Calculated properties

## In2GaAs2Sb (P3m1), Mg substituting for Ga, 1 in 4
DFT-PBEsol results
substitution energy: -0.43 eV